Q: What does HSE give for a Si atom (bonded to 3 O at 1.69 to 1.75 Å and 1 Hf at 2.69 Å; 1.4 Å from the defect's centre; 0.6 Å into the amorphous SiO2 from the interface) at an O vacancy (charge -1; spin moment 1 μB; 0.6 Å into the amorphous SiO2 from the interface) in a stack of m-HfO$_2$(001) on a-SiO$_2$ (remark: one small model of the interface)?
A: The q$_{IAO}$(Si) in the ground state is 1.05 e.

Q: What does HSE give for a Si atom (bonded to 1 H at 1.43 Å and 3 O at 1.60 to 1.64 Å; bonded to the added H; 3.0 Å into the amorphous SiO2 from the interface) at interstitial H (charge -1; 2.5 Å into the amorphous SiO2 from the interface) in a stack of a-Hf$_{0.5}$Zr$_{0.5}$O$_2$/a-SiO$_2$ stack (remark: one small model of the interface)?
A: The q$_{IAO}$(Si) in the ground state is 1.55 e.

Task: estimate the HSE result for a Si atom (bonded to 4 Si at 2.35 to 2.63 Å; 2.1 Å from the defect's centre; 1.0 Å into the Si0.5Ge0.5 from the interface) at a Si vacancy (charge -2; 2.1 Å into the Si0.5Ge0.5 from the interface) in a stack of fully strained Si$_{0.5}$Ge$_{0.5}$ epilayer on (001)-oriented silicon (remark: one small model of the interface).
Answer: q$_{IAO}$(Si) in the ground state -0.07 e

Task: estimate the HSE result for a Si atom (bonded to 4 O at 1.59 to 1.64 Å; 4.6 Å from the defect's centre; 5.4 Å into the amorphous SiO2 from the other interface) at interstitial H (charge +1; 4.8 Å into the amorphous SiO2 from the interface) in a stack of SiO$_2$/Si(001) under 1.5% biaxial compressive strain (remark: one small model of the interface).
Answer: q$_{IAO}$(Si) in the ground state 1.86 e